Computed values

zircon-type VGdO4, As at the O position, 1-in-24 replacement
functional: EV93
net spin moment of the cell: 43 μB
largest spin moment on one atom: 6.758 μB

PtIrScMg in P4mm, no. 99
functional: r2SCAN
density of states within about 0.4 eV of the Fermi level: 0.234 states/eV per atom